Calculated properties

The reaction Al* + 3 F* + 2 Zn(C2H5)2(g) → Al vacancy + AlF(C2H5)2(g) + 2 ZnF(C2H5)(g) at a top Al atom (originally bonded to 6 F) on α-AlF3(01-12) at its sixfold site (1.92 nm² cell) was studied in HSE06-D3(BJ)//r2SCAN+rVV10 (remark: r2SCAN+rVV10 missed its lab check on which materials etch), where its overall reaction energy per atom removed equals 6.61 eV.
Within RPBE//r2SCAN+rVV10, the etch reaction BaF2(s) + 2 HI(g) → BaI2(g) + 2 HF(g) of BaF2 bulk (space group Fm-3m) (remark: only r2SCAN+rVV10 has a lab check's verdict) is found to have an overall reaction energy per atom removed of 2.28 eV.
Within rev-vdW-DF2//r2SCAN+rVV10, the reaction Zr* + 4 F* + H2O(g) → Zr vacancy + ZrF3(OH)(g) + HF(g) at a top Zr atom (originally bonded to 6 F; already out on the surface, 6.4 Å from its lattice site) on fluorinated monoclinic ZrO2(-111), with 18.0 F per nm² (in a rebuilt form of the surface, 1.33 nm² cell) (remark: r2SCAN+rVV10 missed its lab check on which materials etch; the surface has many rebuilt forms, and lower ones may exist; the surface is metastable, as it has a lower form) is found to have an overall reaction energy per atom removed of 2.52 eV.
Within HSE06-D3(BJ)//r2SCAN+rVV10, the etch reaction YF3(s) + 2 CH3OH(g) → YF(OCH3)2(g) + 2 HF(g) of bulk YF3 (space group Pnma) (remark: only r2SCAN+rVV10 has a lab check's verdict) is found to have an overall reaction energy per atom removed of 5.57 eV.
Within r2SCAN+rVV10, the reaction Ga* + 3 F* + 3 CF3COOH(g) → Ga vacancy + Ga(CF3COO)3(g) + 3 HF(g) at a top Ga atom (originally bonded to 5 F) on GaF3(01-12) at its fivefold site (2.01 nm² slab cell) (remark: this method missed its lab check on which materials etch) is found to have an overall reaction energy per atom removed of 4.20 eV.
Within rev-vdW-DF2//r2SCAN+rVV10, the reaction Co* + 2 Cl* + 2 CH3CN(g) → CoCl2(CH3CN)2(g) at the added Co atom (originally bonded to 4 Cl) on CoCl2(10-14) plus one CoCl2 unit (1.49 nm² slab cell) (remark: not checked against measurements) is found to have an overall reaction energy per atom removed of -0.52 eV.
Within r2SCAN+rVV10, the reaction Ti* + 4 F* + 3 SiH4(g) → Ti vacancy + TiH3F(g) + 3 SiH3F(g) at a top Ti atom (originally bonded to 4 O and 2 F) on anatase TiO2(101) fluorinated to 10.3 F per nm² (1.16 nm² slab cell) (remark: this method missed its lab check on which materials etch) is found to have an overall reaction energy per atom removed of 6.90 eV.
The reaction Mn* + 2 Cl* + 2 CH3OH(g) → Mn vacancy + Mn(OCH3)2(g) + 2 HCl(g) at a top Mn atom (originally bonded to 5 Cl) on MnCl2(10-14) (1.58 nm² cell) was studied in RPBE//r2SCAN+rVV10 (remark: r2SCAN+rVV10 missed its lab check on which materials etch), where its overall reaction energy per atom removed equals 2.76 eV.
Within rev-vdW-DF2//r2SCAN+rVV10, the etch reaction ScF3(s) + CF3COOH(g) → ScF2(CF3COO)(g) + HF(g) of ScF3 bulk (space group Pm-3m) (remark: only r2SCAN+rVV10 has a lab check's verdict) is found to have an overall reaction energy per atom removed of 2.97 eV.
Within ωB97M-V//r2SCAN+rVV10, the etch reaction PbF2(s) + 2 H2(g) → PbH2(g) + 2 HF(g) of PbF2 bulk (space group Fm-3m) (remark: only r2SCAN+rVV10 has a lab check's verdict) is found to have an overall reaction energy per atom removed of 4.43 eV.
The reaction Y* + 3 F* + 3 H2(g) → Y vacancy + YH3(g) + 3 HF(g) at a top Y atom (originally bonded to 3 O and 3 F) on fluorinated bixbyite Y2O3(111), with 3.1 F per nm² (1.94 nm² cell) was studied in ωB97M-V//r2SCAN+rVV10 (remark: r2SCAN+rVV10 missed its lab check on which materials etch), where its overall reaction energy per atom removed equals 16.13 eV.
Within ωB97M-V//r2SCAN+rVV10, the reaction Sr* + 2 F* + SiBr4(g) → Sr vacancy + SrFBr(g) + SiFBr3(g) at a top Sr atom (originally bonded to 7 F) on (111) SrF2 (1.29 nm² slab cell) (remark: r2SCAN+rVV10 missed its lab check on which materials etch) is found to have an overall reaction energy per atom removed of 5.84 eV.